AgBr2Cl6 (space group #15) was studied in r²SCAN+rVV10, where its electron effective mass at 4° from c* equals 11 m₀ and its me* along b equals 25 m₀.
K3Ag2Cl7 (space group I4/mmm) was studied in r²SCAN+rVV10, where its N(EF) equals 0.17 per eV per atom.
Within DFT (r2SCAN), Am4CmN5 (space group #87) is found to have a heat of formation of -1.35 eV per atom.
FrCrV2O7 (space group P2/c) was studied in hybrid DFT (HSE06), where its highest Cr on-site moment magnitude within atom-centered spheres equals 2.41 Bohr magnetons.